Simulation summary

Task: estimate the r2SCAN result for rhombohedral Ag₈LaSe₆ [R3̄, No. 148].
Answer: band centre from the Fermi level (filled shells, Se 4p) -2.20 eV

Task: estimate the r2SCAN+rVV10 result for C2H5N3NaO4PS [P-1].
Answer: shear modulus 8.4 GPa, Young's modulus 22.6 GPa, Poisson ratio 0.35, density 1.95 g/cm³, hydrostatic bulk modulus 22.5 GPa and universal anisotropy index 2.5

Task: estimate the r2SCAN+rVV10 shifted to the HSE06 gap result for monoclinic Cs₂SHI [P2₁/m, No. 11].
Answer: refractive index at 589 nm (nearly perpendicular to the bc plane) 1.85, refractive index at 589 nm (along b) 1.85 and refractive index at 589 nm (at 4° from c) 1.88

Task: estimate the r2SCAN+rVV10 result for monoclinic C₄H₁₄Al₂N₂O₁₀P₂ [P2₁/c, No. 14].
Answer: hole density of states mass 13 m_e, effective density of valence states at 300 K 1.2e+21 per cm³ and distance to the next valence band 0.00 eV

Task: estimate the r2SCAN result for monoclinic AlLiSeS [Cc, No. 9].
Answer: calculated least direct gap 3.69 eV

Q: What does r2SCAN give for hexagonal In₃AuLa₃Ge₂ [P6̄2m, No. 189]?
A: The states at the Fermi level per eV per atom of its element (La 5d) is 0.79, the states at the Fermi level per eV per atom of its element (La 4f) is 0.097, the states at the Fermi level per eV per atom of its element (Au 5d) is 0.22, the states at the Fermi level per eV per atom of its element (In 5s) is 0.10, the states at the Fermi level per eV per atom of its element (In 5p) is 0.33 and the states at the Fermi level per eV per atom of its element (Ge 4s) is 0.041.

Task: estimate the r2SCAN result for Ta2CrCo3 [R-3m].
Answer: magnetic moment 0.90 μB per atom

Task: estimate the r2SCAN+rVV10 result for monoclinic PaY₂Rb₂Se₆ [C2/m, No. 12].
Answer: calculated band gap 0.80 eV

Q: What does r2SCAN+rVV10 give for monoclinic Sc₂Na₃SbTe₆ [C2/m, No. 12]?
A: The electron mass (at 14° from the normal to the ab plane) is 1.2 m_e, the electron mass (at 14° from a) is 1.7 m_e and the electron mass (along b) is 2.4 m_e.

Task: estimate the r2SCAN result for monoclinic Bi₃AgO₆ [P2₁/c, No. 14].
Answer: electron mass (at 5° from a) 0.88 m_e, electron mass (along b) 0.96 m_e and electron mass (at 5° from the normal to the ab plane) 2.1 m_e

Task: estimate the r2SCAN result for hexagonal Ga₉Rh₂Ca [P6/mmm, No. 191].
Answer: unscreened plasma energy of free electrons 3.48 eV, least unscreened plasma energy over polarisations 3.29 eV, lowest plasmon 14.60 eV, sunlight absorbed by an opaque piece 40 %, daylight through a 10 nm film 11 % and width of hyperbolic range 0.00 eV

Task: estimate the r2SCAN result for MoCoSi [Pnma].
Answer: elastic constant (C11) 399 GPa, elastic constant (C12) 207 GPa, elastic constant (C13) 139 GPa, elastic constant (C22) 323 GPa, elastic constant (C23) 208 GPa and elastic constant (C33) 422 GPa